crystal	space group	system	method	remark	A_iso(¹¹⁵In) [MHz]	¹¹⁵In anisotropic HF coupling A_aniso (A∥ = A_iso + 2A_aniso) [MHz]
bixbyite In2O3	Ia-3, no. 206	iron on the indium site (FeIn), charge +1, spin 2, on the In site with 6 O at a mean 2.19 Å, about C2 symmetry, nucleus: In with 6 O at 2.12 to 2.39 Å, 3.85 Å from the atom with the most spin, mean of 2 alike	DFT-HSE06	the isotropic part lacks core polarization	6.73	0.66